DFT results

wurtzite AlN (P63mc), W on Al's site, charge +2, spin 1/2, about Cs symmetry, nucleus: N with 1 W at 1.94 Å and 3 Al at 1.94 to 1.95 Å, 1.94 Å from the atom with the most spin
functional: PBEsol on HSE06 geometries
¹⁴N Fermi contact hyperfine constant: -1.53 MHz
nitrogen-14 anisotropic hyperfine parameter (A∥ − a)/2: 3.42 MHz
¹⁴N quadrupole coupling constant e²qQ/h: -0.75 MHz
integrated spin magnetization in the atom's Voronoi volume: 0.073 electrons